crystal & space group & functional & remark & hole mass (harmonic mean over directions) [m_e] \\
\hline
Sr2Ge & No. 225 & WC & doubtful: the gap is so narrow that the bands may be inverted & 0.486 \\